compound & symmetry & method & calculated bandgap energy [eV] \\
\hline
Ti$_2$NbAl$_5$ & I4/mmm & HSEsol & 0.0 \\
GaAl$_2$B$_2$As$_5$ & R3m & N12 & 0.4 \\